## Mo₉PtTiCu [P4mm], on the lattice of Mo9PtNiCu
LDA results
electronic DOS in a window of about ±0.4 eV centered on the Fermi energy: 0.873 states/eV per atom

## FePt₂Ni₉ [P4/mmm], +2% uniaxial strain along [001]
r2SCAN results
electronic DOS in a window of about ±0.4 eV centered on the Fermi energy: 1.019 states/eV per atom
spin polarization P close to the Fermi level: -66.49 %
largest on-site spin moment: 3.357 μB

## TaPt4S10 [C2/m]
PBE+D3(BJ) results
remark: doubtful
electronic DOS in a window of about ±0.4 eV centered on the Fermi energy: 0.261 states/eV per atom

## WReO₆ [Pmma]
PBEsol results
electronic DOS in a window of about ±0.4 eV centered on the Fermi energy: 0.133 states/eV per atom

## Mo₃CrN₄ [C2/m]
LDA results
electronic DOS in a window of about ±0.4 eV centered on the Fermi energy: 0.576 states/eV per atom
largest on-site spin moment: 0.529 μB

## copper disulphide [Pa-3], -3% uniaxial strain along [111], other dimensions held
r2SCAN results
electronic DOS in a window of about ±0.4 eV centered on the Fermi energy: 0.489 states/eV per atom
uniaxial tensile stress (negative in compression): -4.939 GPa

## SrMg₂ Laves phase
r2SCAN results
electronic DOS in a window of about ±0.4 eV centered on the Fermi energy: 0.672 states/eV per atom

## TiNbO₄ [Pmma], -1.5% uniaxial strain along [010]
PBEsol results
remark: doubtful: the average over energy may be far from the value at the Fermi level itself, and can even change the other way
electronic DOS in a window of about ±0.4 eV centered on the Fermi energy: 0.605 states/eV per atom

## TaSn₄S₁₀ [P-3m1], +1.6% uniaxial strain along [1-100]
LDA results
electronic DOS in a window of about ±0.4 eV centered on the Fermi energy: 0.178 states/eV per atom

## Pd₅Al₃ [Pbam], +1.5% biaxial strain in the (010) plane
PBE results
electronic DOS in a window of about ±0.4 eV centered on the Fermi energy: 0.329 states/eV per atom

## TiMoTe₄ [P2₁/m], +3% biaxial strain in the (001) plane
SCAN results
electronic DOS in a window of about ±0.4 eV centered on the Fermi energy: 0.403 states/eV per atom

## ordered MoReS₃.₅Se₀.₅ [P3m1], +3% biaxial strain in the (0001) plane
LDA results
electronic DOS in a window of about ±0.4 eV centered on the Fermi energy: 0.446 states/eV per atom

## Zr3Nb2O10 [C2/m], -2.4% uniaxial strain along [100]
r2SCAN results
remark: doubtful: the average over energy may be far from the value at the Fermi level itself, and can even change the other way
electronic DOS in a window of about ±0.4 eV centered on the Fermi energy: 0.483 states/eV per atom

## Fe₂Co₃PtNi₆ [Pm]
PBEsol results
electronic DOS in a window of about ±0.4 eV centered on the Fermi energy: 1.078 states/eV per atom
spin polarization P close to the Fermi level: -50.92 %
largest on-site spin moment: 2.734 μB

## ordered AgCoAl₀.₅Ga₀.₅O₃ [Pmm2], no spin
PBEsol results
electronic DOS in a window of about ±0.4 eV centered on the Fermi energy: 0.512 states/eV per atom

## ordered Nb₀.₇₅Ta₀.₂₅O₂ [C222]
LAK results
remark: doubtful: the average over energy may be far from the value at the Fermi level itself, and can even change the other way
electronic DOS in a window of about ±0.4 eV centered on the Fermi energy: 0.170 states/eV per atom

## MgNi₂AgGe₂ [Pmn2₁], +1.12% shear strain between [100] and [010]
PBE results
electronic DOS in a window of about ±0.4 eV centered on the Fermi energy: 0.407 states/eV per atom
total energy per atom referenced to zero strain: 0.089 meV atom⁻¹
shearing stress (τ): 0.140 GPa

## W2C [Pbcn], +2.4% uniaxial strain along [001], other dimensions held
PBEsol results
electronic DOS in a window of about ±0.4 eV centered on the Fermi energy: 0.485 states/eV per atom
total energy per atom referenced to zero strain: 11.66 meV atom⁻¹
uniaxial tensile stress (negative in compression): 12.90 GPa

## In₆GaSb₇ [R3m]
PBE results
remark: doubtful
electronic DOS in a window of about ±0.4 eV centered on the Fermi energy: 0.042 states/eV per atom

## HfTa3O8 [Immm]
LDA results
electronic DOS in a window of about ±0.4 eV centered on the Fermi energy: 0.434 states/eV per atom

## NbMo2PtS8 [P-6m2]
rVV10 results
electronic DOS in a window of about ±0.4 eV centered on the Fermi energy: 0.422 states/eV per atom

## ordered Ta₀.₂₅Nb₀.₇₅SSe [P3m1], +3.6% biaxial strain in the (0001) plane, other dimensions held
PBE+D3(BJ) results
remark: doubtful: the average over energy may be far from the value at the Fermi level itself, and can even change the other way
electronic DOS in a window of about ±0.4 eV centered on the Fermi energy: 0.701 states/eV per atom

## MnPd₂Al [I4/mmm]
LDA results
remark: not the ground state
electronic DOS in a window of about ±0.4 eV centered on the Fermi energy: 0.549 states/eV per atom
largest on-site spin moment: 3.606 μB
experimental value: MnPd2Al (phase not stated): ordered moment = 4.4 μB (for Mn, disordered, neutron diffraction)

## VPt₂Si₃ [Pmc2₁], +3% biaxial strain in the (001) plane, other dimensions held
LDA results
electronic DOS in a window of about ±0.4 eV centered on the Fermi energy: 0.362 states/eV per atom
total energy per atom referenced to zero strain: 32.28 meV atom⁻¹
avg. in-plane stress (+ = tension): 11.65 GPa